{"formula": "Y3LiSiSe7", "sg": "P6_3", "xc": "r2SCAN+rVV10", "lowest optical vibration at Γ [cm⁻¹]": 47, "highest vibration at Γ, with the longitudinal shift [cm⁻¹]": 450, "mean frequency of the polar vibrations [cm⁻¹]": 125}
{"formula": "SnBi2Tl2O6", "sg": "P-3", "xc": "r2SCAN+rVV10", "lowest optical vibration at Γ [cm⁻¹]": 48, "highest vibration at Γ, with the longitudinal shift [cm⁻¹]": 606, "mean frequency of the polar vibrations [cm⁻¹]": 135}
{"formula": "kesterite ZnCu2GeS4", "sg": "I-4", "xc": "r2SCAN+rVV10", "lowest optical vibration at Γ [cm⁻¹]": 80, "highest vibration at Γ, with the longitudinal shift [cm⁻¹]": 393}
{"formula": "beta-HfNBr", "sg": "R-3m", "xc": "r2SCAN+rVV10", "lowest optical vibration at Γ [cm⁻¹]": 83, "highest vibration at Γ, with the longitudinal shift [cm⁻¹]": 666, "least principal static permittivity": 5.88}
{"formula": "Hg3SeO10Te2", "sg": "P2_1", "xc": "r2SCAN+rVV10", "lowest optical vibration at Γ [cm⁻¹]": 35, "highest vibration at Γ, with the longitudinal shift [cm⁻¹]": 853, "least principal static permittivity": 15.14}
{"formula": "PbSb2Te4", "sg": "R-3m", "xc": "r2SCAN+rVV10", "lowest optical vibration at Γ [cm⁻¹]": 33, "highest vibration at Γ, with the longitudinal shift [cm⁻¹]": 166, "mean frequency of the polar vibrations [cm⁻¹]": 55}
{"formula": "zincblende CdTe", "xc": "r2SCAN+rVV10", "lowest optical vibration at Γ [cm⁻¹]": 140, "highest vibration at Γ, with the longitudinal shift [cm⁻¹]": 166}
{"formula": "SnCaTe2", "sg": "Pm", "xc": "r2SCAN+rVV10", "lowest optical vibration at Γ [cm⁻¹]": 20, "highest vibration at Γ, with the longitudinal shift [cm⁻¹]": 181}